| formula | symmetry | method | cell volume per atom [Å^3/atom] |
|---|---|---|---|
| ZrSiC$_2$ | #160 | BLYP | 14 |